Calculated properties

* Y4Ga2O9 (P21/c), (010) surface: r2SCAN surface energy 1.18 J/m2
* ordered Ba0.5Sr0.5O (#166): r²SCAN+rVV10 density 5.64 g/cm³, energy above competing phases 22 meV/atom, cohesive energy 5.38 eV/atom